Simulation summary

HSE12s run on TiSnSSe3, neutral S vacancy (3-fold site) in a sheet, 36-atom cell (remark: doubtful) finished: E_vac − E_F = 5.45 eV